Calculated properties

1. adsorbate-free W(110) against non-crystalline Si3N4 with 4.3 NH2 and 4.3 NH per square nanometre, initial uptake of SiH2I2 after the inhibitor (dimethylamino)trimethylsilane (100 Pa; a full layer wherever it stays), precursor at 10 Pa: transition-state theory on r²SCAN+rVV10 (no better than guessing on published processes) (remark: this method missed its lab check on sticking probabilities; first steps on ideal surfaces, not a film's selectivity; one patch of a glass that a learned potential made; the slab has a lower form; this approach missed its lab check on selectivity; uptake on W(110) is rough) log10 of the uptake rate ratio of W(110) to Si3N4 at 250 °C -6.5, log10 of the uptake rate ratio of W(110) to Si3N4 at 400 °C -4.9, log10 of the uptake rate ratio of W(110) to Si3N4 at 550 °C -3.8